{"compound": "Sc3InO", "space_group": "Pm-3m, no. 221", "method": "PBEsol", "ΔE_f [eV per atom]": -1.6}